With r²SCAN and r²SCAN+rVV10, we obtain for KB5O6(OH)4·2H2O (#41) a static k value of 4.2. As measured, it has a static permittivity of 5.5 (orthorhombic, single crystal, along axis 1, clamped).